r2SCAN meta-GGA gives NiPt2Sn4 (space group R-3m) an average Bader volume of Ni of 14.0 Å3, an average Bader volume of Pt of 23.5 Å3 and an average Bader volume of Sn of 20.3 Å3.